hybrid DFT (HSE06) predicts that Hf_Ti in TaTi4N4 in #87 (on 1 of 16 sublattice sites) has a density of electronic states g(E) within roughly 0.4 eV on either side of the Fermi level of 0.286 states/eV per atom.
hybrid DFT (HSE06) predicts that Ca6YSe8 in I4/mmm has a density of electronic states g(E) within roughly 0.4 eV on either side of the Fermi level of 0.358 states/eV per atom.
TM gives Zr_Ti in B19 PtTi (6.25% Zr doping) a density of electronic states g(E) within roughly 0.4 eV on either side of the Fermi level of 0.963 states/eV per atom.
MS-PBEl gives mitrofanovite Pt3Te4 in #166 a density of electronic states g(E) within roughly 0.4 eV on either side of the Fermi level of 0.329 states/eV per atom.
BEEF-vdW predicts that Sb_Pd (q = 0) (next to 2 Mg, 7 Pd and 3 Sb) in Pd4MgSb in #12 (simulation box of 36 atoms) has a density of electronic states g(E) within roughly 0.4 eV on either side of the Fermi level of 0.370 states/eV per atom.
hybrid DFT (HSE06) gives a neutral C vacancy (next to 3 Hf and 3 V) in HfV3Al2C2 in P3m1 (32-atom cell) a density of electronic states g(E) within roughly 0.4 eV on either side of the Fermi level of 0.447 states/eV per atom.
hybrid DFT (HSE06) gives a neutral C interstitial in Mg2NiIn8 in P4/mmm (33-atom cell) a density of electronic states g(E) within roughly 0.4 eV on either side of the Fermi level of 0.349 states/eV per atom.
hybrid DFT (HSE06) gives Pt_Co (next to 4 Al, 4 Co and 4 Ta) in Al3Co3Ta2 in #115 (on 1 of 12 sublattice sites) (remark: doubtful: the cell isn't fully relaxed) a density of electronic states g(E) within roughly 0.4 eV on either side of the Fermi level of 0.298 states/eV per atom, a spin polarisation near the Fermi level of -4.58 %, a M_tot per cell of 24.41 μB and a maximum local spin moment of 2.274 μB.
DFT-PBEsol gives Pd substituting for Cr in L12 CrPt3 in Pm-3m (1 in 8) a density of electronic states g(E) within roughly 0.4 eV on either side of the Fermi level of 1.129 states/eV per atom, a spin polarisation near the Fermi level of 49.76 %, a M_tot per cell of 16.91 μB and a maximum local spin moment of 2.696 μB.
DFT (r2SCAN) gives N_Se in Ta2Se in #129 (on 1 of 8 sublattice sites) a density of electronic states g(E) within roughly 0.4 eV on either side of the Fermi level of 0.463 states/eV per atom.
hybrid DFT (HSE06) gives Re_Mo (site 6 of 7) in Mo13Nb3 in #38 (on 1 of 26 sublattice sites) a density of electronic states g(E) within roughly 0.4 eV on either side of the Fermi level of 0.418 states/eV per atom.
HISS predicts that Hf_Zr (8-fold site) in Zr5Ge3N in #193 (5% Hf doping) has a density of electronic states g(E) within roughly 0.4 eV on either side of the Fermi level of 0.326 states/eV per atom.
DFT-PBEsol predicts that Ag_Mg (q = 0) in AgPd2Mg in #123 (simulation box of 32 atoms) has a density of electronic states g(E) within roughly 0.4 eV on either side of the Fermi level of 0.401 states/eV per atom.
hybrid DFT (HSE06) predicts that Cd substituting for Ga in In3GaN2As2 in Amm2 (1 in 4) has a density of electronic states g(E) within roughly 0.4 eV on either side of the Fermi level of 0.152 states/eV per atom.
DFT (r2SCAN) gives Pt_Ni (next to 4 Mn and 8 Ni) in Ni5Pd4Fe2Mn in #123 (20% Pt doping) a density of electronic states g(E) within roughly 0.4 eV on either side of the Fermi level of 0.583 states/eV per atom, a spin polarisation near the Fermi level of -45.03 %, a M_tot per cell of 14.88 μB and a maximum local spin moment of 3.798 μB.
rMS-RPBEl gives C_i (q = 0) in Nb4BaLi3O12 in #204 (simulation box of 40 atoms) a density of electronic states g(E) within roughly 0.4 eV on either side of the Fermi level of 0.122 states/eV per atom.
SG4 gives V_Pd (q = 0) in Ga4PdIr2Ba in #166 (simulation box of 32 atoms) a density of electronic states g(E) within roughly 0.4 eV on either side of the Fermi level of 0.413 states/eV per atom.
DFT (r2SCAN) predicts that P_N (site 1 of 5) in Cr3Ti3CN5 in #156 (on 1 of 20 sublattice sites) (remark: not the ground state) has a density of electronic states g(E) within roughly 0.4 eV on either side of the Fermi level of 0.361 states/eV per atom and a maximum local spin moment of 2.616 μB.
DFT (r2SCAN) predicts that Ga2CuIr2MnTi2 in #115 has a density of electronic states g(E) within roughly 0.4 eV on either side of the Fermi level of 0.339 states/eV per atom.
AM05 predicts that Sn4AgAuNi2 in #12 has a density of electronic states g(E) within roughly 0.4 eV on either side of the Fermi level of 0.450 states/eV per atom.
DFT (r2SCAN) gives Ni_Pt in PtFe3 in #223 (on 1 of 8 sublattice sites) a density of electronic states g(E) within roughly 0.4 eV on either side of the Fermi level of 0.526 states/eV per atom, a spin polarisation near the Fermi level of -51.68 %, a M_tot per cell of 72.86 μB and a maximum local spin moment of 2.950 μB.
HSEsol predicts that Rh3LaMg9 in #2 has a density of electronic states g(E) within roughly 0.4 eV on either side of the Fermi level of 0.491 states/eV per atom.
TM gives Sb substituting for Bi in CaScBi2 in R-3m (1 in 14) a density of electronic states g(E) within roughly 0.4 eV on either side of the Fermi level of 0.587 states/eV per atom.
DFT (LDA) predicts that Bi_Te (site 1 of 2) in W3NbSe6Te2 in #156 (on 1 of 6 sublattice sites) (remark: doubtful: the average over energy may be far from the value at the Fermi level itself, and can even change the other way) has a density of electronic states g(E) within roughly 0.4 eV on either side of the Fermi level of 0.417 states/eV per atom.